Within DFT (r2SCAN), interstitial fluorine at the (221)[1-10] Σ9 symmetric tilt grain boundary of CsCl-type RuAl (solute coverage of one atom per 0.80 nm²) (remark: not checked against measurements) is found to have an interstitial segregation energy from bulk RuAl at the lowest-energy segregation site (negative if exothermic) of -2.68 eV.